First-principles data

SiO2/Si(001) (model 3), Si atom (bonded to 3 Si at 2.37 to 2.42 Å; 1.9 Å from the defect's centre; 3.9 Å into the Si from the interface) at a Si vacancy (charge +1; spin moment 1 μB; 4.8 Å into the Si from the interface) in a stack
functional: DFT-HSE06
remark: one small model of the interface
net charge on Si from ground-state IAO population analysis: -0.02 e

nitrided SiO2 on the polar faces of 4H-SiC, Si atom (bonded to 3 N at 1.81 to 1.82 Å and 1 C at 1.88 Å; 1.4 Å into the 4H-SiC from the interface at the C face (000-1) of 4H-SiC) in a stack
functional: DFT-HSE06
remark: one small model of the interface
net charge on Si from ground-state IAO population analysis: 1.35 e

HfO2/SiO2 doped with La on (001)-oriented Si, Si atom (bonded to 4 O at 1.59 to 1.66 Å; 1.7 Å into the amorphous SiO2 from the SiO2/HfO2 interface nearest the channel's lower face) in a stack
functional: DFT-HSE06
remark: one small model of the interface
net charge on Si from ground-state IAO population analysis: 1.83 e